DFT results

1. zinc-blende ZnSe (space group F-43m), B on Se's site: r²SCAN distance from the B atom to its nearest neighbour, Se (charge +3) 1.99 Å, displacement of the B atom from the lattice site (charge +3) 2.39 Å